DFT results

| compound | system | method | remark | result |
|---|---|---|---|---|
| AB-type thermal ALD of Rh on Rh(111) (A = [RhCl(PF3)2]2, B = HCOOH) | doses: 10 Pa for 2 s then 100 Pa for 10 s, with 5 s purges | a mean-field microkinetic model on rev-vdW-DF2 (worse than guessing on published processes) | this model missed its lab check; no growth of Rh; that may be false, as this functional puts deposition too far uphill | net Rh growth per cycle (100 °C) 0.030 atoms/nm² |
| RhH(PF3)4/purge/SiH4/purge sequence for thermal RhSi ALD on MnP-structured RhSi(011) with Si termination (cell axes b < a < c) | doses: 10 Pa for 2 s then 100 Pa for 10 s, with 5 s purges | a mean-field microkinetic model on r2SCAN+rVV10//rev-vdW-DF2 (worse than guessing on published processes) | this model missed its lab check; growth from the precursor alone may be false; no growth of RhSi, with solid SiP favoured; that may be false, as this functional puts deposition too far uphill; not yet steady | net Rh growth per cycle (300 °C) 0.095 atoms/nm²; net Si growth per cycle (300 °C) 0.13 atoms/nm² |